DFT results

Formula	Space group	Case	Functional	Result
orthorhombic PdMo₂Hf₃	Cmmm, #65	neutral Va_Hf (14-fold site), simulation box of 24 atoms	HSE06	electronic density of states near the Fermi level (within about 0.4 eV) 0.659 states/eV per atom
orthorhombic CdMgS₂	Pmmn, #59	(010) surface plane, thickness t = 15.9 Å	LDA	EA 4.45 eV
trigonal ZrHf₂S₃Se₃	P31m, #157	freestanding sheet, 2 layers thick	r²SCAN	electron effective mass 0.44 m_0
monoclinic Ga₄Se₃S	C2/m, #12	freestanding sheet, 3 layers thick	PBEsol+D3(BJ)	electron effective mass 0.17 m_0
PdNi2Ge2	P1	Au substituting for Pd (12-fold site), 1 in 6	r²SCAN	substitutional energy 1.09 eV
half-Heusler ScNiBi	F-43m	(110) surface, 6.5 Å film	MACE-MPA-0 (machine-learned potential)	surface energy σ 1.05 J/m^2
trigonal SnTaHf₂S₈	P3m1, #156	Ti_Hf (site 2 of 2), 1 of 8 replaced	rVV10	electronic density of states near the Fermi level (within about 0.4 eV) 0.238 states/eV per atom
trigonal Mo₃NbSSe₇	P3m1, #156	neutral Va_Mo (site 2 of 3), simulation box of 36 atoms	r2SCAN+rVV10	electronic density of states near the Fermi level (within about 0.4 eV) 0.390 states/eV per atom
hexagonal CuCaSb	P6₃/mmc, #194	(11-20) surface plane, thickness t = 4.4 Å	HSE03+SOC	calculated direct band gap 1.430 eV
BaZnSe2	Pnma	(001) surface, 15.2 Å film	HSE06	IP 5.58 eV
In2MnZr2Se6	C2/m	(010) surface, 11.3 Å film	GGA-PBEsol	calculated VBM–CBM gap 0.19 eV
monoclinic AuLa₂P₂O	C2/m, #12	(110) surface plane, thickness t = 4.0 Å	r2SCAN+D3(BJ)	EA 2.55 eV